First-principles data

Fe₂Ti₃P₆O₂₄Te [P1] | r2SCAN+U | net spin moment 0.2 μB per atom
AgCrPuO₆ [P3̄1c] | r²SCAN | net spin moment 0.3 μB per atom
CeAc₂CuS₅ [Cmc2₁] | r²SCAN | net spin moment 0.1 μB per atom
YNi₄Pt₈ [I4/mmm] | r²SCAN | net spin moment 0.4 μB per atom